Simulation summary

Formula; Symmetry; Case; Functional; Remark; Substitution energy [eV]
hexagonal C₂CuGaHf₄; P6̄m2; Zn substituting for Cu, 1 in 4; r2SCAN; -; -0.43
cubic Cu₄RhTa; F4̄3m; Ir substituting for Rh, 1 in 4; r2SCAN-L; doubtful: it includes the strain energy of another functional's geometry; -0.11
BaZn2; Imma; Ca substituting for Ba, 1 in 8; r2SCAN; -; -0.08
triclinic Ni₄P₄Ta₅; P1̄; Al substituting for Ni, 1 in 8; PET-OMat-S (machine-learned potential); -; 0.96